First-principles data

[r2SCAN+rVV10 with HSE06 band edges] Li2PdO2 (001) [Immm] covered by PbSe (111) [Fm-3m]: hole barrier from the film into the substrate = 1.40 eV
[r2SCAN+rVV10 with HSE06 band edges] R-3c TeO3(10-11) on P2/c ZnWO4(010): hole barrier from the film into the substrate = -0.93 eV, electron barrier from the substrate into the film = -2.13 eV
[r2SCAN+rVV10 with HSE06 band edges] CdAs2 (100) [I4122] covered by PtS (112) [P42/mmc]: hole barrier from the film into the substrate = -0.04 eV, electron barrier from the substrate into the film = 0.62 eV
[r2SCAN+rVV10 with HSE06 band edges] TiO2 (112) [I41/amd] covered by InGaP2 (112) [P-4m2] [zincblende (110)]: hole barrier from the film into the substrate = 2.41 eV, electron barrier from the substrate into the film = 0.60 eV
[r2SCAN+rVV10 with HSE06 band edges] Bi2Se3O10 (110) [C2/c] covered by Cs2P3 (001) [Fmmm]: hole barrier from the film into the substrate = 2.97 eV
[r2SCAN+rVV10 with dielectric-dependent hybrid r2SCAN band edges] GaAs (110) [F-43m] covered by AlP (110) [F-43m]: hole barrier from the film into the substrate = -1.31 eV
[r2SCAN+rVV10 with HSE06 band edges] Pna21 MgGeN2(100) on Pbam Pb3O4(100): hole barrier from the film into the substrate = 0.72 eV, electron barrier from the substrate into the film = 3.15 eV
[r2SCAN+rVV10 with HSE06 band edges] Pn-3m SiC2N4(100) on I4/mmm Ba2ZrO4(001): hole barrier from the film into the substrate = -0.38 eV, electron barrier from the substrate into the film = 0.57 eV